Simulation summary

Compound & Case & Theory & Remark & O 1s XPS binding energy shift (initial-state approximation) referenced to the mean of all O sites in the defect-free film [eV] & ΔE_B(O 1s, initial state) with respect to the same site in the defect-free cell [eV] \\
\hline
InGaZnO4 in a low-density amorphous state at 5.24 g/cm³ & O atom (of a hydroxyl; neighbours Ga at 1.88 Å (which has 4 O), Zn at 1.93 Å (4 O); H at 1.005 Å; 1.0 Å from the defect) at interstitial H (charge +1; as a hydroxyl; nearest metals Ga at 2.5 Å, Zn at 2.5 Å, Zn at 2.9 Å, In at 3.1 Å and In at 3.4 Å) & r2SCAN & not checked against measurements; a learned potential made the glass; without the cell's charged background, about 0.2 eV higher per unit of positive charge; with the core hole its sign may differ & 0.61 & 0.72 \\